Computed values

## N-covered Cu(111) at a coverage of 6.1 N atoms/nm², starting from the clean surface, reaction 1/2 N2(g) → N(surface), 0.66 nm² surface cell
r2SCAN+rVV10 results
remark: this method missed its lab check; a rebuilt layer, which a real surface needn't reach
mean differential reaction energy over the range from zero to this coverage: 1.02 eV
mean ΔE_rxn from 4.6 nm⁻² up to this coverage: 1.31 eV

## Pd2Be (I4/mmm), J ∥ [1-10] on (110), single crystal, Fuchs-Sondheimer-type diffuse surfaces with p = 0
r2SCAN + a Boltzmann size-effect model results
remark: not checked against measurements; its bulk resistivity comes from a calculation that missed its lab check
resistivity at 295 K for a film thickness of 5 nm: 11.1 uOhm cm
resistivity at 295 K for a film thickness of 10 nm: 7.70 uOhm cm
resistivity at 295 K for a film thickness of 20 nm: 5.61 uOhm cm

## second transition state in the aqueous cleavage of the Si-O bond of Si(OH)2F-OSi(OH)3 (a cluster model of SiO2) by OH⁻ with N(CH3)4⁺, 3 further explicit waters, etchant at 1 mol/L, its parts already together, associative path; at this point: Si-O breaks
B3LYP-D4/C-PCM results
Si–O distance to the leaving group: 2.390 Å
absolute value of the imaginary frequency: 91 cm^-1

## otherwise H-covered Si(001)-2×1, reaction SiH2* → Si* + H2(g) (elimination from an adsorbed fragment; the group's H leaves with one of its own H atoms) bridging the two atoms of one dimer (Si and Si), 2.36 nm² cell
HSE06-D3(BJ)//r2SCAN+rVV10 with a ωB97M-V cluster correction results
remark: not checked against measurements
energy of reaction to the separated products: 1.69 eV
reaction energy to the adsorbed products, before desorption: 1.65 eV
product desorption energy: 0.05 eV

## transition state in the aqueous oxidation of the Si-Si bond of Si(SiH3)2(OH)-SiH3 (a cluster model of silicon) by HOCl, 3 further explicit waters, etchant at 1 mol/L, one-step oxidation; at this point: 2 Si-O bonds form, Si-Si breaks, O-Cl breaks and 2 H transfers
B3LYP-D4/C-PCM results
Si–Si distance to the leaving group: 2.377 Å
absolute value of the imaginary frequency: 361 cm^-1
interatomic distance r(Si-O) for the developing bond: 1.921 Å
angle between the forming bond and the leaving-group bond: 83 °

## Al at the Σ7 (0001) twist grain boundary in hcp Ru, one solute atom per 1.33 nm²
r2SCAN results
remark: only its sign was checked against measurements
free-surface minus interface segregation energy per solute atom (Rice-Wang, negative = embrittling), with the most stable site on either fracture surface: -0.54 eV
ΔW_sep (solute at its lowest-energy fracture-surface site): -0.07 J/m²

## w-GaN:Lu with Lu at 41.7% of cation sites, zero pressure, one Ga28Lu20N48 SQS
PBEsol results
remark: the same calculation in r2SCAN+rVV10 missed its lab check
ε∞,⊥: 6.41
high-frequency dielectric constant parallel to the c axis: 6.60

## gas-phase dissociative electron attachment e⁻ + SiH3(OSiMe3) → SiH2(OSiMe3)⁻ + H
B2GP-PLYP-D3(BJ)//ωB97X-D3(BJ) results
remark: not checked against measurements
thermochemical threshold at 0 K: 2.67 eV

## gas-phase reaction V(NtBu)(OiPr)3 → V(NtBu)H(OiPr)2 + Me2CO
PBE0-D3(BJ) results
remark: not checked against measurements
enthalpy of reaction at 298 K: 175.5 kJ mol⁻¹
entropy of reaction at 298 K and 1 bar: 203 J/(mol K)

## V_O with 2 added F near the a-Al2O3/a-In3GaZn2O8 interface, at a depth of 5.2 Å in amorphous Al2O3 from interface 1
HISS results
remark: one site in one model; not checked against measurements
E_bind(2 F) referenced to free atoms, positive for binding, q = 0 for both initial and final states: 12.40 eV

## Mo(110)-(2×1) with 0.5 ML of O in threefold hollow sites, C atom (bonded to 3 H and C; one of 2 alike) of intact adsorbed 3-hexyne, adsorption density 0.89 nm⁻²
RPBE ΔSCF on r2SCAN+rVV10 geometries results
remark: not checked against measurements; a bond of the surface opens
core-level C 1s binding-energy shift (relative to C bonded to 3 H and C in gaseous hexyne, after adding the adsorbate-free surface's work function): -1.19 eV

## pseudomorphic Re film on Mg(0001), 1 monolayer
r2SCAN+rVV10 results
WF: 4.68 eV
nearest-neighbor distance from the first layer to substrate Mg: 2.76 Å
absolute Hirshfeld spin moment per atom of the top layer: 1.95 Bohr magnetons
surface-layer d-band centre with respect to the Fermi level: -0.28 eV